| Crystal | Space group | Functional | Result | experiment |
|---|---|---|---|---|
| SrHg2IF | P4/nmm | r²SCAN+rVV10 | volumetric mass density 7.65 g cm⁻³; E_hull (compound itself excluded from the hull) 47 meV per atom; cohesive energy 2.99 eV atom⁻¹; total DOS at the Fermi energy 0.05 per eV per atom | - |
| MoSeBr | F-43m | optB86b-vdW | volumetric mass density 6.46 g cm⁻³; E_hull (compound itself excluded from the hull) 32 meV per atom | - |
| Ba6N3HI2 | P-3m1 | r²SCAN+rVV10 | volumetric mass density 5.42 g cm⁻³; E_hull (compound itself excluded from the hull) 12 meV per atom; cohesive energy 3.86 eV atom⁻¹ | - |
| SmZn | Pm-3m | DFT-r2SCAN | volumetric mass density 7.56 g cm⁻³; E_hull (compound itself excluded from the hull) -19 meV per atom; total DOS at the Fermi energy 1.14 per eV per atom | - |
| PrPd2Sn | Fm-3m | DFT-r2SCAN | volumetric mass density 9.44 g cm⁻³; total DOS at the Fermi energy 0.668 per eV per atom | - |
| NaTiON | Pmmn | DFT-r2SCAN | volumetric mass density 3.26 g cm⁻³; cohesive energy 5.42 eV atom⁻¹ | - |
| Cs2W2O7 | P21/c | DFT-r2SCAN | volumetric mass density 6.10 g cm⁻³; E_hull (compound itself excluded from the hull) 22 meV per atom; cohesive energy 5.75 eV atom⁻¹ | - |
| Ti3In5 | Cmmm | DFT-r2SCAN | volumetric mass density 7.47 g cm⁻³; E_hull (compound itself excluded from the hull) 82 meV per atom; cohesive energy 3.43 eV atom⁻¹; total DOS at the Fermi energy 0.56 per eV per atom | - |
| CsNbWO6 | Cc | DFT-r2SCAN | volumetric mass density 5.92 g cm⁻³; E_hull (compound itself excluded from the hull) -43 meV per atom; cohesive energy 6.20 eV atom⁻¹ | - |
| LaCr2B6 | Immm | DFT-r2SCAN | volumetric mass density 5.88 g cm⁻³ | - |
| K2PbSnO3 | R3 | DFT-r2SCAN | volumetric mass density 4.88 g cm⁻³; E_hull (compound itself excluded from the hull) 41 meV per atom | - |
| CrS | P63/mmc | DFT-r2SCAN | volumetric mass density 4.37 g cm⁻³; E_hull (compound itself excluded from the hull) 27 meV per atom; cohesive energy 4.09 eV atom⁻¹; total DOS at the Fermi energy 0.40 per eV per atom | density = 4.85 g/cm³ (hexagonal); CrS (phase not stated): cohesive energy = 824 kJ/mol (heats of formation) |
| Nb3Re | P4/mmm | DFT-PBEsol | volumetric mass density 11.66 g cm⁻³; total DOS at the Fermi energy 0.57 per eV per atom | - |
| NiSb2 | Pa-3 | DFT-r2SCAN | volumetric mass density 8.13 g cm⁻³; E_hull (compound itself excluded from the hull) 41 meV per atom; cohesive energy 3.40 eV atom⁻¹; total DOS at the Fermi energy 0.29 per eV per atom | NiSb2 (nisbite, Pnnm): density = 8 g/cm³ (calculated from X-ray cell) |
| alpha-AlAsO4 | - | r²SCAN+D4 | volumetric mass density 3.42 g cm⁻³; E_hull (compound itself excluded from the hull) 23 meV per atom | density = 3.36 g/cm³ (trigonal, 293 K, X-ray density) |
| YPaOs2Ge4 | Immm | DFT-r2SCAN | volumetric mass density 10.89 g cm⁻³; cohesive energy 5.81 eV atom⁻¹; total DOS at the Fermi energy 0.514 per eV per atom | - |
| Ti2CH2 | P-3m1 | DFT-r2SCAN | volumetric mass density 4.39 g cm⁻³; E_hull (compound itself excluded from the hull) -101 meV per atom; cohesive energy 5.17 eV atom⁻¹; total DOS at the Fermi energy 0.17 per eV per atom | - |
| (H3O)LiSeO4 | P1 | DFT-r2SCAN | volumetric mass density 2.50 g cm⁻³; E_hull (compound itself excluded from the hull) 17 meV per atom; cohesive energy 3.65 eV atom⁻¹ | - |
| CaBr2 | R-3m | r²SCAN+rVV10 | volumetric mass density 3.44 g cm⁻³; E_hull (compound itself excluded from the hull) -858 meV per atom; cohesive energy 4.02 eV atom⁻¹ | CaBr2 (Pnnm): density = 3.35 g/cm³ (298 K), cohesive energy = 3.76 eV per atom (heats of formation) |
| PdBrCl | P3m1 | rev-vdW-DF2 | volumetric mass density 4.75 g cm⁻³; E_hull (compound itself excluded from the hull) 15 meV per atom | - |
| ZnSi3P4 | P2/m | r²SCAN+rVV10 | volumetric mass density 2.73 g cm⁻³; E_hull (compound itself excluded from the hull) 106 meV per atom; cohesive energy 3.97 eV atom⁻¹ | - |
| CsLiCd2Bi2 | P-3m1 | DFT-r2SCAN | volumetric mass density 6.55 g cm⁻³; E_hull (compound itself excluded from the hull) 0 meV per atom; cohesive energy 1.89 eV atom⁻¹; total DOS at the Fermi energy 0.06 per eV per atom | - |
| ThNBr | P4/nmm | r²SCAN+rVV10 | volumetric mass density 8.52 g cm⁻³; E_hull (compound itself excluded from the hull) -339 meV per atom; cohesive energy 6.48 eV atom⁻¹ | - |
| rhombohedral PrNiO3 | - | DFT-r2SCAN | volumetric mass density 7.42 g cm⁻³; E_hull (compound itself excluded from the hull) -111 meV per atom; total DOS at the Fermi energy 0.11 per eV per atom | - |
| (NO2)PF6 | Cmmm | optB86b-vdW | volumetric mass density 2.66 g cm⁻³; E_hull (compound itself excluded from the hull) 10 meV per atom | - |
| Lu4Se5 | I4/m | DFT-r2SCAN | volumetric mass density 8.35 g cm⁻³; E_hull (compound itself excluded from the hull) 11 meV per atom; cohesive energy 5.31 eV atom⁻¹; total DOS at the Fermi energy 0.31 per eV per atom | - |
| Cs2BiReO6 | C2/c | DFT-r2SCAN | volumetric mass density 5.01 g cm⁻³; E_hull (compound itself excluded from the hull) 61 meV per atom; cohesive energy 4.59 eV atom⁻¹ | - |
| KNa2BP2 | P42/mnm | r²SCAN+rVV10 | volumetric mass density 1.74 g cm⁻³; E_hull (compound itself excluded from the hull) 56 meV per atom; cohesive energy 3.21 eV atom⁻¹ | - |
| Ti3In4 | P4/mbm | DFT-PBEsol | volumetric mass density 7.04 g cm⁻³; total DOS at the Fermi energy 1.00 per eV per atom | - |
| BaPb2S3 | Pmmn | r²SCAN+rVV10 | volumetric mass density 6.28 g cm⁻³; E_hull (compound itself excluded from the hull) 9 meV per atom; cohesive energy 4.20 eV atom⁻¹ | - |
| CaMo2Al4H | I4/mmm | DFT-r2SCAN | volumetric mass density 4.61 g cm⁻³; total DOS at the Fermi energy 0.28 per eV per atom | - |
| ThZr(CN2)N2 | Pm | DFT-r2SCAN | volumetric mass density 5.47 g cm⁻³; E_hull (compound itself excluded from the hull) 31 meV per atom; cohesive energy 6.76 eV atom⁻¹ | - |